{"formula": "amorphous InGaZnO4 (a-InGaZnO4)", "case": "In atom (neighbours O at 2.12, 2.12, 2.13, 2.14 and 2.22 Å; nearest metal Zn at 3.12 Å; 5.06 Å from the defect) at an O vacancy with one H 4.1 Å away (charge 0; as H on metal; the missing O was bonded to 2 In, 1 Ga and 1 Zn; the metals nearest to the vacant site are In at 1.9 Å, In at 2.1 Å, Zn at 2.2 Å, Ga at 3.3 Å and Ga at 3.4 Å)", "xc": "DFT (r2SCAN)", "remark": "a learned potential made the glass; it may ionize in a larger cell; this form is never the stable one in HSE06", "atomic s spin population ρs in the PAW sphere [electrons]": 0.004, "p component of the local spin magnetization in the PAW sphere [electrons]": 0.000, "nd↑ − nd↓ in the atom's PAW sphere [electrons]": 0.000}